Computed values

When the recoil ejection of Al from the surface of bare Al(110) (kick along the outward normal to the Al atom, which has 11 Al-Al bonds to the surface and lies 1.28 Å below the highest atom, 0.90 nm² cell at 0 K, one trajectory after a recoil of 5.462 eV) is calculated with r2SCAN molecular dynamics, the height gained by the aluminum atom after 65.33 fs is 3.58 Å, the height gained by the aluminum atom after 75.57 fs is 4.02 Å, the height gained by the aluminum atom after 89.58 fs is 4.56 Å, the height gained by the aluminum atom after 106.39 fs is 5.09 Å and the height gained by the aluminum atom after 123.64 fs is 5.53 Å.